{"compound": "Fe3GaZn2", "space_group": "P4/mmm", "method": "r²SCAN", "remark": "doubtful: the cell is unstable against strain in DFT", "single-crystal elastic constant C11 [GPa]": 129.2, "single-crystal elastic constant C12 [GPa]": 159.9, "single-crystal elastic constant C13 [GPa]": 79.64, "single-crystal elastic constant C33 [GPa]": 240.9, "single-crystal elastic constant C44 [GPa]": 27.42}
{"compound": "CoCu4Al5", "space_group": "C2/m", "method": "r²SCAN", "compression modulus [GPa]": 135}
{"compound": "Zr₂WTi₂C₅", "space_group": "R3m", "system": "+2% [0001] uniaxial strain", "method": "revTPSS", "D(E) averaged from about 0.2 eV below to about 0.2 eV above EF [states/eV per atom]": 0.233}
{"compound": "Na₂Ta₂Se₃S", "space_group": "P3m1", "system": "(0001) biaxial strain, ε = +2%", "method": "LDA", "harmonic average of the effective mass of holes over crystal directions [m₀]": 0.662, "strain-induced change in total energy [meV atom⁻¹]": 7.754, "direction-averaged in-plane stress σip (positive for tension) [GPa]": 3.476}
{"compound": "CaMg₂Ir", "space_group": "Cmcm", "method": "HSE06", "D(E) averaged from about 0.2 eV below to about 0.2 eV above EF [states/eV per atom]": 0.339}
{"compound": "In₅AlSb₆", "space_group": "Pm", "method": "r²SCAN", "harmonic average of the effective mass of holes over crystal directions [m₀]": 0.055}
{"compound": "BeCdSiO₄", "space_group": "I-4", "system": "using the BeCdGeO₄ cell parameters", "method": "TM", "harmonic average of the effective mass of holes over crystal directions [m₀]": 1.892}
{"compound": "L12 TiAl₃", "space_group": "Pm-3m", "system": "-3% [110] uniaxial strain", "method": "PBEsol", "lowest zone-centre optic mode frequency (negative when imaginary) [cm-1]": 261.5}